Calculated properties

underdense amorphous InGaZnO4 of density 4.75 g/cm³, O atom (bonded to 1 In, 1 Ga and 2 Zn; 2.93 Å from the defect) at an O vacancy holding one H (charge +1; as H on metal; the missing O was bonded to 2 In and 1 Zn; nearest metals In at 1.7 Å, In at 2.4 Å, Ga at 3.1 Å, Zn at 3.3 Å and In at 3.6 Å) by r2SCAN (remark: not checked against measurements; a learned potential made the glass; without the cell's charged background, about 0.2 eV higher per unit of positive charge; with the core hole its sign may differ) => initial-state oxygen 1s core-electron binding energy minus its mean value in the film without defects 0.59 eV, initial-state O 1s core-level shift (CLS) from the same atom's binding energy in the pristine structure -0.10 eV